Calculated properties

formula; case; method; length of its Al-O bond to the surface (before the kick) [Å]; mean length of its Al-F bonds to the surface (before the kick) [Å]; Al-F bond length within the group (before the kick) [Å]; total Bader charge of the group (before the kick) [e]; Bader charge of the kicked Al (before the kick) [e]; mean Bader charge of the F bonded to it (before the kick) [e]
α-Al2O3 (0001) surface after substituting 2 F for O at 7.3 per square nanometre, starting from the bare surface; recoil ejection of AlF from the surface, kick along the outward normal to the group AlF as a whole, which has 1 Al-O and 2 Al-F bonds to the surface and whose Al lies 0.88 Å below the highest atom, 1.37 nm² cell at 0 K; r2SCAN; 1.72; 1.77; 1.64; 1.68; 2.51; -0.86